DFT results

| formula | symmetry | system | functional | remark | total magnetic moment per atom [μB per atom] | experimental value |
|---|---|---|---|---|---|---|
| C38-type MnAlGe | - | -1% biaxial strain in the (110) plane | HSE12 | - | 1.25 | unstrained MnAlGe (Cu2Sb type, P4/nmm): saturation moment per atom = 0.567 μB (spontaneous moment) |
| Fe2Pd3Ag | P4/mmm | - | v2-sregTM | - | 1.16 | - |
| tetragonal MnZn2CoSe4 | #111 | +1.5% uniaxial strain along [001] | PBEsol | doubtful: a reported test of magnetic order or of stability may not show what is said of it | 0.25 | - |
| tetragonal Ba2SrRuO6 | #87 | -1.5% biaxial strain in the (001) plane | SOGGA11 | not the ground state | 0.20 | - |